DFT results

Sr2SnTiO6 (space group P4/mmm) (on the lattice of Ba2SnTiO6) was studied in DFT (PBEsol), where its mean nearest-neighbor separation equals 2.158 Å and its ⟨d_NN⟩ (Sr site, 12-fold coordination) equals 2.868 Å.
Within DFT (PBE), Ge1 Mo1 Si1 (space group P2₁/m) is found to have a shortest Ge–neighbor distance in the first coordination shell of 2.519 Å and a distance from Ge to its farthest first-shell neighbor of 3.042 Å.
Al2Ta3C5 (space group C2/m) was studied in rVV10 (remark: doubtful: it includes the strain energy of another functional's geometry), where its E_form equals -0.20 eV/atom.
K3 O12 W4 (space group Im3̄m) was studied in MACE-MPA-0 (machine-learned potential), where its atomic volume equals 13.3 Å3/atom.
Within PET-OMat-S+D3(BJ) (machine-learned potential), Al2PAs (space group R3m) (+2.4% biaxial strain in the (0001) plane) is found to have an atomic volume of 22.2 Å3/atom.
Within LAK, Br12 Cs4 Pb3 Sn1 (space group Im3̄m) is found to have a CBM effective mass of 0.24 m₀.
Sn2PbSi (space group P-4m2) (on the lattice of Sn2GeSi) was studied in DFT (PBE) (remark: doubtful), where its DOS within ~0.2 eV of E_F equals 0.071 states/eV per atom.
ordered Sr₀.₅Ca₀.₅RuO₃ (space group P4/mmm) (at 4 GPa) was studied in r2SCAN meta-GGA (remark: doubtful), where its DOS within ~0.2 eV of E_F equals 0.209 states/eV per atom and its maximum site-projected spin moment equals 1.080 μ_B.